{"formula": "La3Y2", "sg": "R-3m, #166", "xc": "r²SCAN-L", "remark": "doubtful: it includes the strain energy of another functional's geometry", "E_f [eV atom⁻¹]": 0.02}
{"formula": "SSeZr", "sg": "Pmn21, #31", "case": "neutral S monovacancy (V_S) (site 2 of 2), periodic cell with 24 atoms", "xc": "r2SCAN", "remark": "doubtful: the moment doesn't fit the electron count, so bands are partly filled on this k-mesh", "net spin magnetic moment per cell [Bohr magnetons]": 1.757, "maximum local spin moment [Bohr magnetons]": 0.259}
{"formula": "Ag2Au2La", "sg": "I4/mmm, #139", "xc": "r²SCAN+SOC", "remark": "doubtful: it includes the strain energy of another functional's geometry", "E_f [eV atom⁻¹]": -0.49}
{"formula": "AgHgLa4MgSn", "sg": "Pmmm, #47", "xc": "PET-OMAD-S (machine-learned potential)", "remark": "doubtful: it relaxed to a cell whose proportions differ from the given one's by over 8%", "Debye temperature derived from elastic moduli [K]": 156.4}